LDA gives the (10-10) surface plane of F₆GaNi (R-3, #148) (7.1 Å slab) a highest spin moment of any atom of 1.942 μ_B.
r2SCAN predicts that the (11-20) surface of GaAl3N3As (P3m1) (8.2 Å film) has an ionization potential of 4.31 eV.
DD-PBE0 predicts that N substituting for O (site 1 of 3) in SiO2 (I41/amd) (3.12% N) (remark: doubtful) has a computed maximum gap around the Fermi energy of 6.994 eV. Measurements on undoped SiO2 (amorphous, fused silica) find a band gap of 8.9 eV.
r2SCAN gives Ge₃NiTi₄ (I4/mcm, #140) (remark: doubtful) a lowest zone-center optical phonon frequency (negative if imaginary) of 82.76 cm⁻¹.
r2SCAN gives Y substituting for La (14-fold site) in La3Ir2 (R-3) (1 in 18) a near-Fermi-level density of states (DOS, window half-width ≈ 0.4 eV) of 0.766 states/eV per atom.
HSE06 gives a neutral Mo monovacancy (VMo) (site 2 of 3) in Al₁₀CuMo₄Ni (Pmmm, #47) (supercell of 32 atoms) a near-Fermi-level density of states (DOS, window half-width ≈ 0.4 eV) of 0.190 states/eV per atom.
HSE06 predicts that the (100) surface of ZnSeF (C2) (13.6 Å film) has an ionization potential of 6.27 eV.
r2SCAN predicts that Rh₃Ru₅ (P2/m, #10) has a computed band gap Eg of 0.00 eV.
PET-OMAD-S (machine-learned potential) gives InGa5NP4As (R3) a G_Hill of 44.40 GPa, an E_VRH of 112.8 GPa, a stiffness matrix element C11 of 143.7 GPa, a stiffness matrix element C12 of 56.86 GPa, a stiffness matrix element C13 of 40.61 GPa and a stiffness matrix element C33 of 173.6 GPa.
PBEsol gives CrMo₈W₂ (C2/m, #12) a near-Fermi-level density of states (DOS, window half-width ≈ 0.4 eV) of 0.661 states/eV per atom, a G_Hill of 127.2 GPa, an E_VRH of 332.1 GPa, a Voigt-Reuss-Hill Poisson ratio ν_VRH of 0.306, a longitudinal wave speed cL in a polycrystal of 6.183 km/s and a S-wave velocity of the polycrystalline material of 3.269 km/s.
LDA predicts that the (100) surface of BaUTe4 (C2/m) (18.4 Å film) has a near-Fermi-level density of states (DOS, window half-width ≈ 0.2 eV) of 1.779 states/eV per atom, a spin polarization near the Fermi level of 93.37 % and a highest spin moment of any atom of 2.138 μ_B.
PBEsol predicts that a neutral V vacancy in SrHfV2O8 (P-1) (36-atom cell, from the pure elements) has a ΔEf of 11.37 eV.